Simulation summary

We ran r2SCAN meta-GGA on V3In2Sn5 [Amm2] and found that its density is 7.19 g/cm³, its energy above competing phases is 169 meV/atom, its cohesive energy is 3.43 eV/atom and its states at Fermi level is 0.39 per eV per atom.
We ran a photovoltaic cell's simulation (drift-diffusion, with HSE06's gap and AMSET on r2SCAN's bands) on AgGa3As2Se2 [P-4m2] and found that its cell efficiency under the laser at 520 nm is 16.8 %, its fill factor under the laser at 520 nm is 75 %, its short-circuit current per watt under the laser at 520 nm is 395 mA/W and its open-circuit voltage under the laser at 520 nm is 0.56 V.
We ran r2SCAN+rVV10 on Li2TlBi [R-3m] and found that its calculated band gap is 0.0 eV.
We ran r2SCAN+U on Ag3NiNbO5 [P-1] and found that its formation energy is -1.4 eV per atom.
We ran derived from the RPA on formation and cohesion (on r2SCAN's orbitals) on LaYRhAl4Si2 [Amm2] and found that its heat of formation per weight by the RPA is 0.909 kJ/g.
When Li6Ni2MnSc2VMo4O16 [P222] is calculated with r2SCAN+U, the shear modulus is 89 GPa and the Young's modulus is 222 GPa.
When Li26AgBi9 [P-62m] is calculated with r2SCAN+rVV10, the formation energy is -0.6 eV per atom.
We ran r2SCAN meta-GGA on Ag3Sn6As [P-3m1] and found that its magnetic moment is 0.0 μB per atom.
When LiBe4P3 [Cm] is calculated with r2SCAN meta-GGA, the shear modulus is 48 GPa and the Young's modulus is 121 GPa.
We ran DFT (PBEsol) on CoNi4PdB2 [Pmn2_1] and found that its volume is 10 Å³ per atom.
We ran r2SCAN meta-GGA on Rh5AuC4 [P2_1/m] and found that its density is 10.04 g/cm³, its energy above competing phases is 115 meV/atom, its cohesive energy is 5.99 eV/atom and its states at Fermi level is 0.73 per eV per atom.
When NbCoP [Pnma] is calculated with r2SCAN meta-GGA, the density is 7.99 g/cm³, the energy above competing phases is -61 meV/atom, the cohesive energy is 5.73 eV/atom and the states at Fermi level is 0.44 per eV per atom.